Calculated properties

rock-salt SrS, +1.2% (001) biaxial strain | DFT (PBEsol) | hole eff. mass (directional harmonic avg.) 0.509 mₑ | Hill-averaged shear modulus GH 33.21 GPa | VRH Young's modulus 81.18 GPa | strain energy 3.015 meV per atom | mean biaxial stress (tension positive) 1.504 GPa
InBN₂ [No. 115], -1% (001) biaxial strain | DFT (PBEsol) | average volume per atom 9.7 Å³ per atom
GaInN2 [P3m1] | DFT (PBEsol) | B0 156 GPa
Ir-Rh compound Ir₃Rh [No. 187] | PET-OMat-S (machine-learned potential) | E_f 0.06 eV atom⁻¹
HfSiC₂ [No. 156], +1.6% (0001) biaxial strain | revPBE | average volume per atom 13.8 Å³ per atom
strontium zinc nitride (Sr₂ZnN₂) [No. 139] | GW (G0W0 from PBE) | calculated band-gap energy 1.68 eV
tantalum ruthenium germanide (TaRuGe) [No. 129] | DFT (PBEsol) | resistivity–mean free path product in the basal plane 11.08 10⁻¹⁶ Ω m² | ρ × λ parallel to the c axis 12.71 10⁻¹⁶ Ω m² | isotropic Poisson ratio (VRH) 0.343 | polycrystalline longitudinal sound velocity 4.853 km s⁻¹ | vt (polycrystal) 2.372 km s⁻¹ | θD from elastic constants 317.4 K
Rb₂SiF₆ [No. 225] | DFT (PBE) | effective mass of electrons 0.54 mₑ
Y-Cd compound YCd [No. 221] | DFT (PBEsol) | near-Fermi-level density of states (DOS, window half-width ≈ 0.4 eV) 0.957 states/eV per atom | Hill-averaged shear modulus GH 29.48 GPa | VRH Young's modulus 76.71 GPa | elastic constant C11 83.92 GPa | elastic constant C12 54.48 GPa | elastic constant C44 46.77 GPa
beta-Mg₂Si, -0.5% (110) biaxial strain | PET-OMAD-S (machine-learned potential) | strain energy 0.392 meV per atom | mean biaxial stress (tension positive) -0.600 GPa
Ag-Cu-Al compound AgCuAl₂ [No. 156] | EAM (force field) (remark: doubtful: it relaxed to a cell whose proportions differ from the given one's by over 8%; without LO-TO splitting) | ω_max(Γ) 278 cm^-1
RhAl [P63/mmc] | r2SCAN meta-GGA | elastic constant C33 355.0 GPa | elastic constant C44 59.84 GPa | direction-averaged Drude plasma frequency 6.740 eV | ωp (basal plane) 6.021 eV | c-axis Drude plasma frequency 7.986 eV | ρ × λ (directional average) 7.521 10⁻¹⁶ Ω m²
niobium tantalum carbide (NbTa₂C₃) [No. 164] | r2SCAN meta-GGA | near-Fermi-level density of states (DOS, window half-width ≈ 0.2 eV) 0.311 states/eV per atom | Hill-averaged shear modulus GH 225.0 GPa | VRH Young's modulus 549.9 GPa | elastic constant C11 617.1 GPa | elastic constant C12 168.6 GPa | elastic constant C13 203.7 GPa
ZrSiC2 [P3m1] | PW91 | hole eff. mass (directional harmonic avg.) 0.384 mₑ
GaAlP2 [R3m], on the lattice of InAlP2 | DFT (PBEsol) | hole eff. mass (directional harmonic avg.) 0.207 mₑ
calcite LuBO₃ [No. 167] | DFT (PBEsol) (remark: without LO-TO splitting) | ω_max(Γ) 1230 cm^-1